Computed values

Within r2SCAN+rVV10, a neutral tellurium vacancy in CdBeTe2 (space group I-42d) is found to have a change of the net moment by a vacancy of 0.00 μB.
Within r2SCAN+rVV10, a neutral boron vacancy in CdAlBO4 (space group Pnma) is found to have a change of the net moment by a vacancy of 1 μB.